## HfZnGaAl [Pmmm]
r2SCAN meta-GGA results
resistivity rise at 300 K: 0.37 % per K
resistivity at 77 K: 1.0 μΩ cm
resistivity of 8nm wire along best of three axes at 300 K: 26 μΩ cm
current weighted mean free path at 300 K: 21 nm
Drude lifetime at 300 K: 19 fs
electronic thermal conductivity by Wiedemann Franz at 300 K: 100 W/(m K)

## LiCu2AsS4 [#121], at 300 K
r2SCAN meta-GGA results
cubic forces at classical thermal displacements percent of harmonic: 23
four phonon percent of heat carrying phonons scattering: 14
tunnelling percent of conductivity: 3

## Zr2CSb [#194]
PBEsol+SOC results
electron phonon coupling lambda: 0.50
three lowest branches share of lambda: 31 %
superconducting temperature: 1.2 K
superconducting temperature anisotropic: 1.4 K
superconducting temperature by McMillan's formula: 1.5 K
superconducting temperature by Allen and Dynes formula: 1.5 K

## Au2SbS2 [#12]
r2SCAN+rVV10 results
vibrational free energy (50 K): 28 meV/atom
vibrational free energy (100 K): 20 meV/atom
vibrational free energy (200 K): -8 meV/atom
vibrational free energy (298 K): -46 meV/atom
vibrational free energy (600 K): -205 meV/atom
vibrational free energy (1000 K): -476 meV/atom